DFT-LDA run on Na₂CO₃ (#194), (0001) plane strained biaxially by -1.5%, remaining dimensions unchanged finished: energy relative to the unstrained cell = 3.161 meV/atom, mean in-plane stress, positive in tension = -3.075 GPa
r2SCAN meta-GGA run on In₆GaBi (#123), (100) plane strained biaxially by +3%, remaining dimensions unchanged (remark: doubtful) finished: energy relative to the unstrained cell = 11.71 meV/atom
MACE-MPA-0 (machine-learned potential) run on Nb₂CoCu (#139), -1.5% strain applied along the [110] axis finished: energy relative to the unstrained cell = 1.725 meV/atom, uniaxial stress, positive in tension = -2.615 GPa
PET-OMat-S (machine-learned potential) run on TaMoIr₂Co₄ (#65), [001] axis strained by +1.5%, remaining dimensions unchanged finished: energy relative to the unstrained cell = 3.493 meV/atom, uniaxial stress, positive in tension = 5.685 GPa
DFT-LDA run on TaAs (I41md), +5.4% shear strain between [110] and [001] finished: energy relative to the unstrained cell = 14.34 meV/atom, shear stress = 5.329 GPa
SOGGA11 run on Pb₂CdSnSe₂S₂ (#6), -0.8% (100) biaxial strain finished: energy relative to the unstrained cell = 0.910 meV/atom, mean in-plane stress, positive in tension = -0.572 GPa
SevenNet-l3i5 (machine-learned potential) run on Nb2Mo5 (I4/mmm), +1.6% uniaxial strain along [110], other dimensions held finished: energy relative to the unstrained cell = 3.386 meV/atom, uniaxial stress, positive in tension = 4.020 GPa
GGA-PBEsol run on InGa3Sb3As (R3m), -2% uniaxial strain along [11-20] finished: energy relative to the unstrained cell = 2.966 meV/atom, uniaxial stress, positive in tension = -1.654 GPa
CHGNet 0.3.0 (machine-learned potential) run on V5Pd (P4/mmm), +1.6% biaxial strain in the (001) plane, other dimensions held finished: energy relative to the unstrained cell = 7.866 meV/atom, mean in-plane stress, positive in tension = 5.405 GPa
PET-OMat-S (machine-learned potential) run on stannite-type Cu₂HgGeS₄, +1% (100) biaxial strain finished: energy relative to the unstrained cell = 0.927 meV/atom, mean in-plane stress, positive in tension = 0.717 GPa
CHGNet 0.3.0 (machine-learned potential) run on CaCu₆As₂ (#123), under +2.25% shear between [110] and [001] (remark: doubtful: it relaxed to a cell whose proportions differ from the given one's by over 8%) finished: energy relative to the unstrained cell = 0.784 meV/atom, shear stress = 0.688 GPa
r2SCAN meta-GGA run on TcCuF₆ (#148), +1.5% (0001) biaxial strain finished: energy relative to the unstrained cell = 0.347 meV/atom, mean in-plane stress, positive in tension = 0.690 GPa
r2SCAN meta-GGA run on monoclinic BaBiO₃ (#12), +3% strain applied along the [001] axis finished: energy relative to the unstrained cell = 7.007 meV/atom, uniaxial stress, positive in tension = 4.708 GPa
GGA-PBEsol run on Cr₄Fe₂AlGa (#59), -2% (010) biaxial strain finished: energy relative to the unstrained cell = 14.24 meV/atom, mean in-plane stress, positive in tension = -10.47 GPa
PET-OMAD-S (machine-learned potential) run on Ti₃VN₄ (#65), -0.75% (001) biaxial strain finished: energy relative to the unstrained cell = 1.644 meV/atom, mean in-plane stress, positive in tension = -3.868 GPa
GGA-PBEsol run on Cu₄Al (#198), -2% (110) biaxial strain finished: energy relative to the unstrained cell = 7.358 meV/atom, mean in-plane stress, positive in tension = -4.838 GPa
DFT-LDA run on B1 YN, -0.5% (111) biaxial strain finished: energy relative to the unstrained cell = 0.850 meV/atom, mean in-plane stress, positive in tension = -1.971 GPa
rev-vdW-DF2 run on WCl₆ (#148), under +2.25% shear between [11̄00] and [112̄0] finished: energy relative to the unstrained cell = 0.295 meV/atom, shear stress = 0.168 GPa
GGA-PBEsol run on NbPdSi (#62), -2.4% (010) biaxial strain finished: energy relative to the unstrained cell = 13.80 meV/atom, mean in-plane stress, positive in tension = -6.553 GPa
r2SCAN meta-GGA run on Ge₁₃SiC₂ (#8), -3% strain applied along the [001] axis finished: energy relative to the unstrained cell = 8.946 meV/atom, uniaxial stress, positive in tension = -4.985 GPa
PET-OMat-S (machine-learned potential) run on WS₃ (#221), +1% strain applied along the [111] axis finished: energy relative to the unstrained cell = 0.448 meV/atom, uniaxial stress, positive in tension = 0.584 GPa
PET-OMat-S (machine-learned potential) run on Ba₆Ni₅O₁₅ (#155), +2% (101̄0) biaxial strain finished: energy relative to the unstrained cell = 6.503 meV/atom, mean in-plane stress, positive in tension = 3.534 GPa
rVV10 run on C₄H₈N₁₀O₈ (#2), -0.8% (010) biaxial strain finished: energy relative to the unstrained cell = 0.128 meV/atom, mean in-plane stress, positive in tension = -0.262 GPa
MACE-MPA-0 (machine-learned potential) run on Ti₃AlN (#221), +3.6% strain applied along the [001] axis finished: energy relative to the unstrained cell = 10.38 meV/atom, uniaxial stress, positive in tension = 6.496 GPa
SevenNet-l3i5 (machine-learned potential) run on ScNbO₄ (#65), -0.8% strain applied along the [100] axis finished: energy relative to the unstrained cell = 0.939 meV/atom, uniaxial stress, positive in tension = -3.131 GPa
PET-OMat-S (machine-learned potential) run on Fe₂Co₇Pt₃ (#8), -3% (001) biaxial strain finished: energy relative to the unstrained cell = 19.95 meV/atom, mean in-plane stress, positive in tension = -9.384 GPa
GFN1-xTB (tight binding) run on Si5Ge4Sn (Imm2), -2.4% uniaxial strain along [001] finished: energy relative to the unstrained cell = 2.957 meV/atom, uniaxial stress, positive in tension = -1.595 GPa
PET-OMAD-S (machine-learned potential) run on PdSn4 (Ccce), +3% biaxial strain in the (001) plane finished: energy relative to the unstrained cell = 11.75 meV/atom, mean in-plane stress, positive in tension = 2.567 GPa
GGA-PBEsol run on 2H delafossite AgAlO₂, under +1.2% shear between [112̄0] and [11̄00] finished: energy relative to the unstrained cell = 0.533 meV/atom, shear stress = 1.282 GPa
r2SCAN meta-GGA run on rock-salt SnTe (Fm-3m), -2.4% uniaxial strain along [001] finished: energy relative to the unstrained cell = 8.178 meV/atom, uniaxial stress, positive in tension = -3.420 GPa
rVV10 run on tetradymite-type Bi2Te2Se (R-3m), +4.5% uniaxial strain along [11-20] finished: energy relative to the unstrained cell = 9.671 meV/atom, uniaxial stress, positive in tension = 2.012 GPa
SevenNet-l3i5 (machine-learned potential) run on K₂TaCl₆ (#225), -1% (110) biaxial strain finished: energy relative to the unstrained cell = 0.338 meV/atom, mean in-plane stress, positive in tension = -0.182 GPa